Calculated properties

When the initial uptake of MoCl5 after the inhibitor N,N-dimethylaniline (100 Pa; a full layer wherever it stays) on bare W(110) against amorphous Si₃N₄ having 4.3 NH₂ and 4.3 NH sites per nm² (precursor supplied at 10 Pa) is calculated with transition-state theory on rev-vdW-DF2//r2SCAN+rVV10 (no better than guessing on published processes) (remark: this method missed its lab check on sticking probabilities; first steps on ideal surfaces, not a film's selectivity; one patch of a glass that a learned potential made; the slab has a lower form; this approach missed its lab check on selectivity; uptake on Si3N4 may be too high; uptake on W(110) may be too high), the log10 of the W(110)/Si₃N₄ uptake rate ratio at 250 °C is 0.0.